Calculated properties

AlH(CH3)F(a) → Al(CH3)F(a) + H(a) on RhAl(110)-Al/Rh by r2SCAN+rVV10//rev-vdW-DF2 (remark: this method puts whole depositions too far uphill) => reaction energy with each species adsorbed separately 0.07 eV
aluminum impurity at the (11-23)[1-100] symmetric tilt boundary in hexagonal close-packed ruthenium, substituting for Ru 3.1 Å from the boundary plane, one solute atom per 0.83 nm² by DFT (r2SCAN) (remark: this method missed its lab check) => solute binding energy relative to a substitutional site in bulk Ru, negative if bound -0.23 eV
bare W(110), reaction HfCp(NMe2)3 → C11H22HfN3* + H* (by C-H scission; HfCp(NMe2)3 = (cyclopentadienyl)tris(dimethylamido)hafnium) at a full inhibitor layer of benzotriazole (bound by benzotriazole → C6H5N3*; 2.0 per nm²), 1.48 nm² cell by optB88-vdW//r2SCAN+rVV10 (remark: not checked against measurements; a product has no bond to the surface, and might desorb) => ΔEr for forming the adsorbed products from the non-interacting reactants -0.57 eV
perovskite SrHfO3 with 2 Y for Sr and 1 Sr vacancy in 8 formula units, lowest arrangement found, stress-free, space group Pm, pseudocubic axes a ≤ b ≤ c by PBEsol on r2SCAN+rVV10 geometries (remark: this method missed its lab check) => ε∞ along a 4.39, b-axis optical permittivity 4.42, clamped-ion dielectric constant in the c direction 4.50
the reaction chain-C6* → 2 CCC* on Ru/Si-terminated CsCl-type RuSi(110), chain-C6: a chain of bare carbon atoms by harmonic transition-state theory on optB88-vdW//rev-vdW-DF2 (remark: the same calculation in rev-vdW-DF2 missed its lab check on barriers) => base-10 logarithm of the forward reaction rate constant in s⁻¹ at 200 °C -6.5, base-10 logarithm of the forward reaction rate constant in s⁻¹ at 300 °C -3.2, base-10 logarithm of the forward reaction rate constant in s⁻¹ at 400 °C -0.8, log10(k_rev/s⁻¹) at 300 °C, per site at unit coverages 5.2
a free-standing (101) film of 5 cation layers cut from polar orthorhombic (Pca21) HfO2, polar axis c, bare by r2SCAN+rVV10 (remark: not checked against measurements; it may have no barrier to the lower form; only metastable) => mean M–(μ_2-O) bond distance on the face with positive bound charge 1.99 Å, mean Bader charge of 2-coordinate oxygen at the positively polarised face -1.26 e, mean M–(μ_3-O) bond distance on the face with positive bound charge 2.14 Å, mean Bader charge of 3-coordinate oxygen at the positively polarised face -1.34 e
SiH2I(a) → SiH2(a) + I(a) on CoSi(100)-Co/Si by harmonic transition-state theory on r2SCAN+rVV10//rev-vdW-DF2 (remark: the same calculation in rev-vdW-DF2 missed its lab check on barriers; the saddle has no imaginary mode on a rigid slab; the slab's lower magnetic state isn't used) => base-10 logarithm of the forward reaction rate constant in s⁻¹ at 200 °C 10.7, base-10 logarithm of the forward reaction rate constant in s⁻¹ at 300 °C 11.0, base-10 logarithm of the forward reaction rate constant in s⁻¹ at 400 °C 11.3, log10(k_rev/s⁻¹) at 300 °C, per site at unit coverages 12.1
body-centered tetragonal indium by RPBE => lattice parameter a 3.4027 Å, lattice constant c 4.9726 Å; vs experiment: a = 3.25, c = 4.95 Å (A6, body-centred tetragonal cell)